Relaxed structures from a DFT study of these cases:
- C on O's site with added H near the interface of amorphous Al2O3 on bixbyite In2O3(001)
- C on O's site near the interface of amorphous Al2O3 on bixbyite In2O3(001)

They can include metastable forms and reference structures, such as a clean host or a free molecule. Learned potentials proposed many of the starting structures, and made any amorphous part.

A periodic cell (Al44CHIn48O137, charge +6, net moment 1 μB), relaxed in r2SCAN:
231
Lattice="10.1571 0 0 0 10.1571 0 0 0 26.5713" pbc="T T T"
O 6.569 4.093 0.018
O 2.039 4.535 0.325
O 3.917 9.486 0.272
In 2.722 7.786 0.88
In 7.925 2.725 1.023
In 0.105 5.011 0.97
In 0.243 9.835 0.986
In 7.617 7.763 1.065
In 5.336 0.584 1.154
In 2.748 2.757 1.214
In 5.356 5.417 1.186
O 9.334 1.243 1.994
O 1.22 6.426 2.084
O 6.332 9.107 2.054
O 4.256 4.028 2.251
O 4.026 6.781 2.272
O 1.741 9.142 2.329
O 8.819 4.133 2.398
O 6.821 6.33 2.443
O 9.092 8.655 2.403
O 3.722 1.297 2.502
O 6.552 1.75 2.545
O 1.47 3.571 2.712
In 7.845 0.113 3.207
In 2.679 5.228 3.207
In 0.488 7.736 3.543
In 5.547 7.764 3.537
In 9.996 2.639 3.556
In 4.965 2.614 3.699
In 2.696 0.069 3.874
In 7.867 5.224 3.922
O 1.323 1.571 4.69
O 6.502 3.684 4.706
O 9.161 6.768 4.747
O 4.031 8.655 4.703
O 8.746 1.231 4.78
O 1.776 6.255 4.825
O 6.827 9.187 4.784
O 3.704 4.035 5.001
O 6.373 6.474 5.121
O 1.267 9.013 5.131
O 4.1 1.276 5.242
O 9.244 3.981 5.206
In 2.588 2.561 6.027
In 5.312 4.955 5.994
In 0.123 0.392 6.059
In 7.783 2.652 6.076
In 0.2 5.523 6.12
In 2.679 7.679 6.094
In 7.803 7.754 6.086
In 5.243 9.892 6.093
O 6.332 1.33 7.086
O 1.385 3.96 7.127
O 9.217 9.05 7.143
O 4.112 6.207 7.187
O 1.664 1.169 7.445
O 9.071 1.686 7.541
O 6.657 4.116 7.459
O 8.746 6.279 7.491
O 6.425 8.69 7.537
O 3.637 9.048 7.466
O 1.367 6.766 7.616
In 7.76 0.103 8.242
In 2.663 5.166 8.383
In 0.438 2.667 8.604
In 5.661 2.675 8.63
In 4.907 7.67 8.61
In 9.946 7.687 8.675
In 2.543 10.123 8.91
O 3.678 3.019 8.963
In 7.748 5.189 8.985
O 6.723 1.215 9.822
O 9.036 3.576 9.81
O 6.412 6.751 9.789
O 1.486 4.276 9.898
O 3.657 6.279 9.928
O 8.678 9.192 9.88
O 1.298 8.673 10.009
O 1.307 1.351 10.156
O 4.108 9.109 10.154
O 6.367 3.988 10.264
O 9.188 6.397 10.297
In 2.707 2.909 10.903
In 5.446 0.238 11.121
In 0.043 10.065 11.105
In 7.719 2.66 11.233
In 5.216 5.475 11.187
In 2.722 7.662 11.213
In 7.772 7.701 11.177
In 0.03 4.822 11.269
O 3.475 1.008 11.709
O 9.164 1.335 12.291
O 4.125 3.879 12.252
O 6.405 8.977 12.274
O 1.262 6.328 12.384
O 6.762 6.277 12.496
O 6.311 1.656 12.55
O 1.351 3.478 12.642
O 9.271 8.77 12.621
O 8.747 4.017 12.658
O 3.938 6.706 12.69
C 2.994 0.54 12.811
O 2.24 9.651 12.833
In 7.743 0.105 13.392
In 2.672 5.036 13.424
In 0.239 7.48 13.763
In 5.524 7.58 13.77
O 3.301 1.109 13.905
In 10.039 2.622 13.857
In 4.883 2.674 13.937
In 7.705 5.192 14.007
O 8.85 6.711 14.874
O 6.49 3.714 14.984
O 3.404 3.975 15.022
O 4.473 8.938 14.952
O 7.097 8.937 14.964
O 8.678 1.153 15.067
O 5.995 1.293 15.181
O 6.121 6.248 15.239
In 2.56 9.556 15.24
O 1.587 7.753 15.298
O 1.093 1.064 15.468
O 9.013 3.636 15.466
Al 7.434 2.329 15.667
Al 5.744 9.83 15.754
Al 8.115 7.907 15.998
O 1.163 5.099 16.071
Al 9.748 0.505 16.348
Al 6.073 4.906 16.306
Al 2.881 4.497 16.688
Al 9.603 4.841 16.698
O 9.241 9.072 16.787
O 3.241 0.641 16.852
Al 1.393 6.815 16.866
Al 1.857 1.679 17.037
O 4.761 4.129 17.151
O 7.611 4.913 17.288
O 9.73 6.589 17.334
H 4.012 0.413 17.413
O 7.361 2.006 17.41
O 7.16 7.642 17.416
O 5.671 9.838 17.484
O 2.825 6.017 17.654
O 0.371 1.14 17.827
O 2.168 3.209 17.824
O 1.382 8.332 17.962
O 9.64 3.918 18.322
Al 7.768 6.32 18.426
Al 9.797 8.18 18.439
Al 6.517 0.786 18.634
Al 8.062 3.116 18.613
Al 5.878 8.235 18.615
Al 5.016 3.445 18.718
O 4.133 8.025 18.876
O 4.982 1.727 19.246
Al 1.015 3.719 19.24
O 6.25 6.521 19.305
Al 2.568 8.71 19.255
Al 3.278 6.206 19.432
O 6.634 3.806 19.462
Al 0.657 0.727 19.552
O 8.902 7.041 19.606
O 6.797 9.461 19.622
O 2.401 0.295 19.659
O 4.139 4.553 19.691
O 9.675 9.538 19.665
O 7.759 1.626 19.808
O 1.742 5.014 20.109
O 0.374 2.335 20.237
O 2.126 7.392 20.311
Al 3.993 0.992 20.735
Al 5.902 5.53 20.718
Al 8.199 9.79 20.732
Al 6.548 2.596 20.935
O 4.357 6.399 21.15
Al 3.759 4.128 21.425
Al 8.619 6.829 21.372
O 3.165 2.423 21.494
Al 1.659 6.181 21.635
O 5.643 1.234 21.665
Al 9.404 2.362 21.695
O 5.511 3.986 21.725
O 7.353 5.686 21.692
O 3.745 9.559 21.71
O 7.874 8.399 21.85
O 9.17 0.606 21.962
O 7.862 3.082 21.962
O 10.079 6.127 22.075
Al 3.985 7.789 22.188
O 2.539 4.676 22.549
O 0.219 3.429 22.654
Al 1.905 2.886 22.849
O 2.419 7.353 22.847
O 1.476 1.008 22.86
Al 2.933 0.056 23.149
Al 6.993 4.276 23.083
Al 0.021 0.081 23.377
Al 5.756 1.199 23.45
Al 6.925 8.326 23.398
Al 9.99 4.993 23.488
O 5.206 7.802 23.485
O 0.117 8.573 23.892
O 6.93 10.063 23.954
O 4.122 0.977 24.05
O 6.205 2.772 24.064
O 6.133 5.448 24.092
O 8.437 4.683 24.17
O 7.961 7.373 24.417
Al 1.782 7.733 24.523
O 1.817 3.157 24.622
O 0.929 5.858 24.597
O 2.5 9.398 24.593
O 9.539 1.09 24.73
Al 4.858 6.407 24.861
Al 2.403 4.902 25.228
Al 7.971 0.397 25.338
O 4.181 4.629 25.321
Al 7.476 5.786 25.272
O 3.165 6.837 25.434
Al 9.459 7.798 25.355
Al 0.547 2.27 25.533
Al 5.331 3.286 25.523
Al 3.26 0.499 25.701
O 6.047 6.761 26.253
O 0.902 8.092 26.265
O 8.633 9.182 26.259
O 6.962 1.248 26.428
O 4.272 2.034 26.384
O 1.639 1.177 26.499
O 9.658 3.265 26.479
O 8.824 6.358 26.501

A periodic cell (Al44CHIn48O137, charge +7), relaxed in r2SCAN:
231
Lattice="10.1571 0 0 0 10.1571 0 0 0 26.5713" pbc="T T T"
O 2.037 4.57 0.329
O 3.92 9.508 0.262
In 0.096 5.048 0.94
In 2.723 7.812 0.856
In 7.931 2.748 1.001
In 7.606 7.784 1.044
In 0.24 9.854 0.961
In 5.343 0.608 1.135
In 2.753 2.785 1.196
In 5.343 5.437 1.154
O 9.335 1.262 1.978
O 6.331 9.132 2.046
O 1.206 6.445 2.083
O 4.262 4.056 2.242
O 4.019 6.809 2.257
O 1.738 9.164 2.313
O 8.826 4.156 2.39
O 6.809 6.349 2.431
O 9.085 8.677 2.388
O 3.734 1.326 2.49
O 6.563 1.778 2.534
O 1.499 3.578 2.732
In 7.848 0.133 3.19
In 2.675 5.265 3.182
In 9.994 2.658 3.522
In 0.482 7.771 3.522
In 5.545 7.785 3.516
In 4.98 2.643 3.676
In 2.703 0.098 3.839
In 7.859 5.246 3.901
O 1.315 1.587 4.668
O 6.506 3.712 4.717
O 9.152 6.793 4.731
O 4.038 8.696 4.684
O 8.756 1.248 4.768
O 1.784 6.293 4.829
O 6.827 9.209 4.776
O 3.709 4.081 4.982
O 6.364 6.499 5.122
O 1.27 9.053 5.11
O 4.111 1.319 5.236
O 9.252 3.999 5.208
In 2.568 2.615 5.944
In 5.3 4.986 5.991
In 0.145 0.426 6.055
In 7.789 2.66 6.05
In 0.187 5.562 6.082
In 2.685 7.752 6.065
In 7.802 7.779 6.07
In 5.247 9.918 6.079
O 6.37 1.325 7.077
O 1.438 4.031 7.147
O 9.235 9.072 7.12
O 4.089 6.239 7.196
O 1.724 1.255 7.447
O 9.099 1.716 7.52
O 6.581 4.109 7.494
O 8.745 6.292 7.489
O 6.443 8.707 7.538
O 3.655 9.085 7.468
O 1.317 6.879 7.576
In 7.804 0.105 8.223
In 2.536 5.388 8.379
In 0.467 2.675 8.589
In 4.925 7.699 8.61
In 5.744 2.588 8.669
In 9.93 7.735 8.691
In 2.693 0.107 8.951
In 7.748 5.201 8.978
O 4.045 1.809 9.566
O 6.918 1.209 9.848
O 9.09 3.624 9.796
O 6.414 6.735 9.778
O 1.673 4.172 9.886
O 3.649 6.281 9.934
O 8.706 9.16 9.857
O 1.349 8.712 10.029
O 1.237 1.358 10.173
O 4.158 9.049 10.181
O 6.354 3.975 10.255
O 9.216 6.396 10.302
In 5.372 0.383 11.025
In 2.708 2.747 11.026
In 0.034 10.052 11.1
In 7.759 2.683 11.241
In 0.103 4.81 11.232
In 5.212 5.472 11.192
In 2.761 7.711 11.23
In 7.753 7.719 11.166
O 3.357 0.829 11.849
O 6.366 9.045 12.202
O 9.155 1.332 12.294
O 4.109 3.859 12.252
O 1.276 6.318 12.376
O 6.272 1.707 12.519
O 6.763 6.294 12.47
O 1.346 3.462 12.649
O 8.779 4.044 12.634
O 9.252 8.765 12.596
O 3.95 6.694 12.675
C 2.941 0.411 12.982
O 2.196 9.514 13.043
In 7.683 0.128 13.363
In 2.678 5.044 13.424
In 0.239 7.498 13.737
In 5.532 7.615 13.739
In 10.026 2.609 13.867
O 3.28 1.032 14.034
In 4.857 2.642 13.959
In 7.695 5.189 13.986
O 8.843 6.72 14.827
O 7.085 8.926 14.928
O 8.668 1.142 15.034
O 6.484 3.695 14.957
O 3.392 3.963 15.007
O 4.46 8.893 14.992
O 6.002 1.27 15.167
O 6.095 6.227 15.171
O 1.588 7.659 15.274
O 9.001 3.614 15.447
In 2.541 9.46 15.395
O 1.074 1.036 15.499
Al 7.436 2.322 15.664
Al 5.736 9.809 15.752
Al 8.109 7.898 15.973
O 1.141 5.045 16.071
Al 6.067 4.907 16.27
Al 9.711 0.511 16.356
Al 2.872 4.467 16.687
Al 9.568 4.819 16.697
O 9.227 9.063 16.766
O 3.222 0.624 16.906
Al 1.372 6.763 16.853
Al 1.829 1.66 17.062
O 4.766 4.109 17.121
O 7.618 4.949 17.206
O 9.727 6.579 17.309
O 7.415 1.951 17.405
O 7.137 7.631 17.381
H 4.008 0.415 17.453
O 5.655 9.829 17.478
O 2.81 5.992 17.64
O 0.328 1.144 17.844
O 2.165 3.191 17.833
O 1.385 8.337 17.902
O 9.631 3.911 18.324
Al 7.753 6.306 18.397
Al 9.794 8.171 18.418
Al 6.503 0.757 18.633
Al 5.866 8.218 18.597
Al 8.125 3.002 18.662
Al 5.053 3.448 18.696
O 4.114 8.011 18.849
O 4.984 1.726 19.23
Al 1.017 3.713 19.243
Al 2.549 8.707 19.229
O 6.237 6.504 19.277
O 6.684 3.76 19.419
Al 3.294 6.22 19.407
Al 0.637 0.72 19.569
O 8.89 7.028 19.575
O 6.781 9.431 19.612
O 2.38 0.289 19.651
O 4.19 4.582 19.659
O 9.671 9.518 19.655
O 7.756 1.56 19.827
O 1.795 4.971 20.13
O 0.343 2.339 20.234
O 2.088 7.375 20.261
Al 3.985 1.001 20.723
Al 5.881 5.552 20.715
Al 8.189 9.799 20.717
Al 6.54 2.599 20.929
O 4.343 6.428 21.131
Al 8.617 6.832 21.347
Al 3.734 4.139 21.378
O 3.151 2.434 21.465
Al 1.665 6.187 21.623
O 5.633 1.242 21.656
Al 9.411 2.366 21.721
O 5.502 3.994 21.693
O 7.342 5.697 21.678
O 3.738 9.57 21.699
O 7.876 8.404 21.835
O 7.862 3.088 21.945
O 9.182 0.605 21.954
O 10.08 6.129 22.05
Al 3.987 7.809 22.185
O 2.562 4.688 22.561
O 0.23 3.443 22.662
O 2.412 7.375 22.822
O 1.478 1.028 22.859
Al 1.92 2.907 22.854
Al 2.931 0.07 23.14
Al 6.989 4.291 23.064
Al 0.029 0.089 23.372
Al 5.752 1.211 23.44
Al 6.931 8.338 23.383
Al 9.987 5.012 23.477
O 5.209 7.817 23.476
O 0.116 8.58 23.884
O 6.93 10.077 23.94
O 4.118 0.992 24.042
O 6.201 2.788 24.046
O 6.122 5.455 24.081
O 8.432 4.696 24.152
O 7.959 7.38 24.407
Al 1.776 7.747 24.503
O 1.834 3.175 24.629
O 0.925 5.875 24.589
O 2.497 9.412 24.584
O 9.543 1.104 24.722
Al 4.86 6.432 24.849
Al 2.409 4.925 25.224
Al 7.971 0.413 25.322
Al 7.471 5.791 25.26
Al 9.455 7.808 25.342
O 4.19 4.657 25.361
O 3.161 6.855 25.411
Al 0.552 2.287 25.521
Al 5.34 3.307 25.511
Al 3.26 0.518 25.689
O 6.047 6.787 26.241
O 8.63 9.196 26.244
O 0.898 8.106 26.259
O 6.966 1.268 26.414
O 4.279 2.055 26.375
O 1.642 1.196 26.493
O 9.667 3.286 26.47
O 8.818 6.374 26.491
O 6.588 4.122 26.568

A periodic cell (Al44CHIn48O137, charge +7), relaxed in r2SCAN:
231
Lattice="10.1571 0 0 0 10.1571 0 0 0 26.5713" pbc="T T T"
O 6.635 4.162 0.01
O 2.053 4.622 0.335
O 3.929 9.502 0.26
In 2.721 7.826 0.928
In 7.947 2.754 1.049
In 0.272 9.889 1.042
In 0.129 5.012 1.058
In 7.654 7.795 1.117
In 5.343 0.603 1.171
In 2.761 2.819 1.196
In 5.369 5.472 1.194
O 9.352 1.292 2.038
O 1.23 6.485 2.127
O 6.344 9.137 2.079
O 4.266 4.061 2.192
O 4.032 6.823 2.292
O 8.794 4.167 2.435
O 9.111 8.71 2.438
O 1.76 9.203 2.379
O 3.711 1.351 2.488
O 6.553 1.786 2.541
O 6.816 6.372 2.476
O 1.43 3.638 2.664
In 7.85 0.161 3.244
In 2.685 5.271 3.248
In 10.012 2.696 3.612
In 0.495 7.792 3.597
In 5.538 7.787 3.587
In 4.952 2.683 3.685
In 2.694 0.182 3.921
In 7.808 5.242 3.976
O 4.027 8.736 4.727
O 8.766 1.273 4.819
O 1.361 1.71 4.811
O 6.455 3.698 4.771
O 9.127 6.821 4.763
O 6.818 9.219 4.802
O 3.659 4.146 4.878
O 1.745 6.343 4.876
O 4.111 1.353 5.239
O 9.215 4.037 5.218
O 6.329 6.459 5.19
O 1.272 9.118 5.17
In 0.161 0.492 6.125
In 2.688 2.703 6.144
In 7.784 2.695 6.107
In 5.22 4.914 6.118
In 0.159 5.591 6.131
In 2.678 7.79 6.125
In 7.769 7.788 6.099
In 5.241 9.964 6.097
O 6.344 1.35 7.104
O 4.095 6.421 7.143
O 9.214 9.12 7.147
O 1.234 4.056 7.21
O 6.756 4.103 7.502
O 8.744 6.366 7.524
O 3.645 9.186 7.542
O 1.695 1.273 7.594
O 9.086 1.732 7.591
O 6.433 8.742 7.569
O 3.969 3.631 7.679
O 1.37 6.867 7.679
In 7.761 0.155 8.251
In 2.667 5.238 8.283
In 5.568 2.66 8.609
In 4.892 7.757 8.6
In 0.441 2.689 8.656
In 9.938 7.791 8.665
In 2.664 0.122 9.043
In 7.708 5.242 8.951
O 9.045 3.662 9.839
O 6.369 6.776 9.783
O 6.809 1.23 9.853
O 4.054 1.664 9.904
O 3.635 6.241 9.907
O 8.692 9.226 9.896
O 1.638 4.176 10.029
O 1.283 8.721 10.13
O 6.294 3.996 10.283
O 9.158 6.487 10.298
O 4.07 9.056 10.316
O 1.275 1.379 10.373
In 5.298 0.412 11.113
In 2.769 2.793 11.058
In 0.025 4.931 11.133
In 2.705 7.622 11.134
In 7.692 7.782 11.132
In 7.696 2.667 11.171
In 5.177 5.503 11.169
In 10.152 10.07 11.19
O 6.325 9.07 12.23
O 9.015 1.341 12.302
O 3.949 4.015 12.332
O 6.255 1.761 12.549
O 1.233 6.14 12.479
O 6.719 6.318 12.462
O 9.184 8.745 12.646
O 8.976 4.082 12.706
O 3.893 6.832 12.676
O 3.511 1.106 12.891
C 2.25 1.024 13.172
O 1.631 2.188 13.201
O 1.653 10.084 13.336
In 7.614 0.122 13.395
In 2.805 5.357 13.711
In 0.149 7.434 13.736
In 5.474 7.697 13.737
In 9.841 2.51 13.923
In 4.82 2.676 13.906
In 7.636 5.192 13.938
O 8.71 6.738 14.824
O 6.485 3.686 14.894
O 4.282 9.016 14.92
O 3.384 3.912 15.026
O 6.925 8.934 14.965
O 8.623 1.064 15.085
O 5.843 6.174 15.096
O 1.716 7.343 15.112
O 5.904 1.31 15.186
O 8.938 3.497 15.518
Al 7.372 2.301 15.71
In 2.394 9.267 15.661
Al 5.564 9.863 15.753
O 1.06 0.69 16.031
Al 7.965 7.894 15.979
O 1.122 4.832 16.065
Al 5.987 4.873 16.211
Al 9.538 0.476 16.541
Al 9.52 4.728 16.721
Al 2.834 4.206 16.758
Al 1.388 6.548 16.767
O 9.117 8.974 16.808
O 3.319 0.595 16.96
O 4.796 3.949 17.12
O 7.558 4.955 17.082
O 9.791 6.48 17.237
O 7.4 1.812 17.427
O 7.05 7.512 17.387
H 4.093 0.352 17.503
O 5.659 9.755 17.475
Al 1.792 1.278 17.638
O 2.794 5.808 17.623
O 1.406 8.231 17.671
O 2.115 3.003 17.966
O 9.949 1.321 18.076
Al 9.756 7.997 18.337
O 9.634 3.957 18.36
Al 7.638 6.148 18.408
Al 6.486 0.667 18.649
Al 5.801 8.146 18.578
Al 8.46 2.619 18.683
Al 5.248 3.42 18.714
O 4.028 7.969 18.768
Al 2.432 8.669 19.1
O 1.927 0.263 19.236
O 5.052 1.689 19.309
Al 1.02 3.718 19.274
O 6.166 6.448 19.307
O 6.925 3.583 19.364
Al 3.301 6.18 19.362
O 8.85 6.85 19.508
O 4.317 4.569 19.627
O 9.544 9.296 19.604
O 6.634 9.335 19.665
Al 0.25 0.664 19.806
O 7.806 1.334 19.882
O 1.986 7.338 20.142
O 1.938 4.899 20.178
O 0.257 2.416 20.284
Al 8.103 9.694 20.683
Al 5.85 5.586 20.8
Al 4.294 1.086 20.895
Al 6.69 2.613 20.932
O 4.293 6.464 21.106
Al 3.731 4.118 21.301
Al 8.644 6.777 21.302
O 3.233 2.4 21.477
Al 1.716 6.201 21.621
O 3.723 9.65 21.589
O 5.544 3.967 21.654
O 7.358 5.672 21.689
O 9.427 0.541 21.764
O 5.839 1.246 21.75
O 7.908 8.352 21.841
Al 9.51 2.382 21.853
O 7.943 3.046 22.034
O 10.12 6.114 22.017
Al 4.018 7.859 22.17
O 2.657 4.691 22.573
O 0.314 3.491 22.738
O 2.424 7.449 22.763
O 1.526 1.089 22.87
Al 2.007 2.957 22.924
Al 2.975 0.123 23.113
Al 7.026 4.299 23.112
Al 0.118 0.07 23.373
O 5.252 7.874 23.428
Al 6.991 8.329 23.415
Al 5.865 1.231 23.54
Al 10.017 5.064 23.503
O 0.144 8.577 23.9
O 4.197 0.981 24.016
O 7.039 10.08 23.953
O 6.237 2.837 24.09
O 6.162 5.507 24.074
O 8.468 4.725 24.176
O 8.008 7.394 24.457
Al 1.813 7.769 24.505
O 2.522 9.447 24.538
O 9.575 1.14 24.646
O 0.986 5.92 24.56
O 1.907 3.195 24.682
Al 4.896 6.434 24.882
Al 2.457 4.976 25.253
Al 7.502 5.803 25.318
Al 8.047 0.425 25.361
O 4.238 4.678 25.395
O 3.202 6.874 25.37
Al 9.505 7.817 25.403
Al 0.582 2.31 25.53
Al 5.373 3.322 25.571
Al 3.278 0.523 25.699
O 6.078 6.806 26.259
O 0.965 8.132 26.264
O 8.705 9.227 26.289
O 6.989 1.285 26.404
O 4.297 2.049 26.367
O 1.653 1.195 26.485
O 9.687 3.282 26.489
O 8.862 6.39 26.542

A periodic cell (Al44CHIn48O137, charge +7), relaxed in HSE06:
231
Lattice="10.1571 0 0 0 10.1571 0 0 0 26.5713" pbc="T T T"
O 6.533 4.079 0.053
O 2.013 4.546 0.325
O 3.906 9.523 0.277
In 0.081 5.041 0.938
In 2.725 7.824 0.857
In 7.917 2.736 1.01
In 0.236 9.857 0.975
In 5.336 0.607 1.143
In 7.61 7.786 1.054
In 2.751 2.785 1.21
In 5.353 5.436 1.18
O 9.327 1.258 1.992
O 6.328 9.125 2.05
O 1.186 6.431 2.092
O 4.247 4.067 2.265
O 4.013 6.808 2.254
O 1.73 9.159 2.32
O 8.822 4.147 2.395
O 6.812 6.354 2.442
O 9.08 8.68 2.4
O 3.729 1.329 2.5
O 6.548 1.762 2.548
O 1.503 3.567 2.747
In 7.84 0.131 3.196
In 2.658 5.266 3.178
In 9.994 2.652 3.523
In 0.474 7.765 3.521
In 5.542 7.784 3.519
In 4.972 2.644 3.684
In 2.702 0.092 3.839
In 7.859 5.236 3.905
O 1.313 1.576 4.674
O 6.509 3.707 4.722
O 9.151 6.781 4.734
O 4.037 8.691 4.685
O 8.759 1.24 4.77
O 1.786 6.285 4.835
O 6.822 9.2 4.778
O 3.72 4.06 5.015
O 6.362 6.49 5.123
O 1.267 9.044 5.106
O 4.109 1.306 5.236
O 9.25 3.993 5.21
In 2.564 2.6 5.945
In 7.793 2.649 6.045
In 5.305 4.98 5.997
In 0.144 0.416 6.053
In 0.187 5.553 6.078
In 2.681 7.751 6.062
In 7.798 7.771 6.065
In 5.247 9.913 6.075
O 6.377 1.319 7.077
O 9.228 9.067 7.115
O 1.441 4.022 7.154
O 4.09 6.232 7.201
O 1.721 1.247 7.447
O 9.102 1.707 7.519
O 6.571 4.099 7.5
O 8.746 6.287 7.489
O 6.441 8.705 7.53
O 3.654 9.075 7.468
O 1.313 6.87 7.574
In 7.804 0.098 8.215
In 2.533 5.389 8.374
In 0.469 2.667 8.585
In 4.929 7.696 8.601
In 5.753 2.576 8.67
In 9.928 7.73 8.681
In 2.706 0.111 8.946
In 7.749 5.197 8.971
O 4.043 1.818 9.549
O 6.915 1.2 9.843
O 9.096 3.625 9.791
O 6.421 6.734 9.77
O 8.715 9.153 9.846
O 1.678 4.173 9.884
O 3.657 6.278 9.925
O 1.362 8.713 10.032
O 1.241 1.353 10.168
O 6.363 3.973 10.249
O 4.172 9.055 10.174
O 9.22 6.395 10.295
In 5.389 0.372 11.031
In 2.709 2.745 11.014
In 0.035 10.048 11.085
In 7.761 2.681 11.23
In 0.108 4.813 11.22
In 5.224 5.474 11.179
In 2.778 7.709 11.211
In 7.764 7.715 11.16
O 3.388 0.85 11.855
O 4.114 3.857 12.237
O 6.396 9.045 12.202
O 9.151 1.33 12.284
O 1.286 6.315 12.381
O 6.285 1.703 12.507
O 6.766 6.295 12.46
O 1.342 3.467 12.641
O 8.772 4.052 12.617
O 9.282 8.767 12.585
O 3.965 6.702 12.655
C 2.979 0.43 12.986
O 2.252 9.533 13.051
In 7.701 0.127 13.369
In 2.698 5.04 13.392
In 0.252 7.497 13.735
In 5.546 7.611 13.735
In 10.002 2.635 13.835
O 3.314 1.054 14.03
In 4.876 2.647 13.95
In 7.697 5.195 13.98
O 8.846 6.726 14.799
O 6.489 3.69 14.949
O 7.117 8.922 14.929
O 8.703 1.157 15.035
O 3.402 4.002 14.994
O 4.494 8.899 14.981
O 6.037 1.261 15.146
O 6.105 6.213 15.154
O 1.571 7.686 15.289
O 9 3.632 15.428
In 2.574 9.457 15.381
O 1.112 0.99 15.521
Al 7.452 2.325 15.663
Al 5.772 9.805 15.751
Al 8.134 7.882 15.985
O 1.128 5.057 16.096
Al 6.064 4.902 16.261
Al 9.741 0.501 16.353
Al 2.862 4.474 16.681
Al 9.559 4.822 16.697
O 9.222 9.072 16.78
O 3.23 0.574 16.931
Al 1.358 6.769 16.861
Al 1.852 1.626 17.081
O 4.765 4.111 17.119
O 7.608 4.946 17.208
O 9.683 6.596 17.284
H 4.044 0.375 17.438
O 7.403 1.97 17.404
O 7.121 7.635 17.372
O 5.659 9.846 17.477
O 2.808 5.998 17.637
O 0.335 1.143 17.848
O 2.166 3.18 17.817
O 1.365 8.312 17.934
O 9.624 3.916 18.319
Al 7.744 6.314 18.389
Al 9.777 8.182 18.422
Al 6.503 0.773 18.639
Al 5.863 8.227 18.601
Al 8.111 3.021 18.658
Al 5.053 3.457 18.696
O 4.112 8.019 18.852
O 4.989 1.74 19.246
Al 1.015 3.71 19.228
Al 2.544 8.704 19.24
O 6.239 6.517 19.283
O 6.678 3.776 19.425
Al 3.285 6.217 19.407
Al 0.629 0.722 19.573
O 8.883 7.031 19.569
O 6.781 9.445 19.61
O 2.368 0.285 19.66
O 4.189 4.586 19.657
O 9.662 9.524 19.659
O 7.751 1.58 19.825
O 1.79 4.974 20.11
O 0.336 2.344 20.228
O 2.105 7.374 20.279
Al 3.983 1.008 20.738
Al 5.878 5.549 20.71
Al 8.188 9.796 20.72
Al 6.527 2.606 20.929
O 4.338 6.419 21.136
Al 8.608 6.831 21.342
Al 3.727 4.146 21.374
O 3.144 2.439 21.47
Al 1.666 6.184 21.625
O 5.624 1.25 21.666
Al 9.395 2.368 21.71
O 5.492 3.998 21.695
O 7.336 5.697 21.677
O 3.734 9.575 21.71
O 7.869 8.403 21.834
O 9.181 0.607 21.951
O 7.847 3.084 21.954
O 10.078 6.133 22.043
Al 3.978 7.805 22.185
O 2.54 4.687 22.544
O 0.213 3.443 22.652
Al 1.902 2.909 22.846
O 2.411 7.37 22.833
O 1.476 1.03 22.866
Al 6.985 4.293 23.07
Al 2.93 0.076 23.15
Al 0.026 0.098 23.377
Al 5.746 1.223 23.448
Al 6.919 8.35 23.38
Al 9.99 5.016 23.469
O 5.205 7.811 23.474
O 0.121 8.592 23.895
O 6.922 10.085 23.944
O 4.114 0.997 24.053
O 6.192 2.796 24.062
O 8.433 4.721 24.149
O 6.126 5.459 24.092
O 7.957 7.416 24.412
Al 1.779 7.75 24.511
O 1.806 3.182 24.62
O 0.927 5.878 24.585
O 2.498 9.416 24.592
O 9.534 1.106 24.726
Al 4.852 6.42 24.858
Al 2.391 4.919 25.228
Al 7.478 5.838 25.236
Al 7.966 0.409 25.327
O 4.169 4.657 25.331
Al 9.46 7.828 25.35
O 3.16 6.861 25.433
Al 0.54 2.293 25.528
Al 5.317 3.311 25.519
Al 3.25 0.527 25.698
O 6.049 6.769 26.249
O 0.9 8.114 26.27
O 8.634 9.204 26.26
O 6.964 1.248 26.432
O 4.262 2.057 26.385
O 1.628 1.204 26.502
O 9.645 3.281 26.48
O 8.815 6.387 26.49
